Computed values

At the GAM level, InSb (+2.4% uniaxial strain parallel to [110]) shows an energy relative to the unstrained cell of 2.975 meV/atom and a uniaxial stress, positive in tension of 1.080 GPa.
According to HISS, tetragonal NbAl<sub>2</sub>Mn<sub>3</sub> (space group No. 123) has a net moment of 1.52 μB/atom.
According to r2SCAN meta-GGA, monoclinic ScIn<sub>2</sub>BN<sub>4</sub> (space group No. 12) has a lowest optical phonon at the zone centre (negative if imaginary) of -661.2 cm⁻¹.
According to HSE06 hybrid DFT, rhombohedral BaNiLiGa (space group No. 160) has a calculated band gap of 0.00 eV.
At the revTPSS level, tetragonal ScPtPdZn (space group No. 119) shows a density of states within about 0.2 eV of the Fermi level of 0.353 states/eV per atom and a mean Fermi velocity of 6.063 10⁵ m/s.
At the PBEsol+DMFT level, V2MoAl (space group Immm) shows a largest lasting moment of a d shell in the paramagnet of 0.455 μB, a largest instantaneous moment of a d shell of 1.936 μB and a mass enhancement of the quasiparticles of 1.417.
At the MACE-MPA-0 (machine-learned potential) level, cubic MgYAuGa (space group No. 216) (-1% uniaxial strain parallel to [110]) (remark: without LO-TO splitting) shows a top optical phonon of 197 cm-1.
At the MACE-MPA-0 (machine-learned potential) level, orthorhombic Al<sub>2</sub>B<sub>3</sub>As<sub>3</sub>Sb<sub>2</sub> (space group No. 44) (remark: doubtful: it relaxed to a cell whose proportions differ from the given one's by over 8%; without LO-TO splitting) shows a top optical phonon of 449 cm-1.
According to HISS, KPt2P2 (space group I4/mmm) has a volume of 22.3 Å³/atom.
According to r2SCAN meta-GGA, orthorhombic TiNb<sub>2</sub>Mo<sub>3</sub> (space group No. 35) (+3.6% biaxial strain in (100), no Poisson relaxation) has a lowest optical phonon at the zone centre (negative if imaginary) of 58.20 cm⁻¹.
According to OFR2, Mg6CuAl (space group Amm2) has a volume of 19.1 Å³/atom.
According to PET-OMat-S (machine-learned potential), orthorhombic Nb<sub>3</sub>Pd (space group No. 65) has an energy relative to the Pm-3n structure of -11.88 meV/atom.
According to r2SCAN meta-GGA, Lu4Se5S (space group Pm) has a hole mass (harmonic mean over directions) of 0.735 m_e.
According to r2SCAN meta-GGA, hexagonal Ru<sub>2</sub>Pt (space group No. 189) (at the lattice parameters of Ru<sub>2</sub>Ni) (remark: doubtful) has a Drude plasma energy (in the basal plane) of 6.102 eV.
At the r²SCAN+D3(BJ) level, laitakarite (Bi<sub>4</sub>Se<sub>3</sub>) (space group No. 166) (-1.5% uniaxial strain parallel to [1-100]) shows a mean transverse strain of 0.617 %.
At the OFR2 level, orthorhombic VRuPtAu (space group No. 47) (remark: doubtful) shows a calculated band gap of 0.00 eV.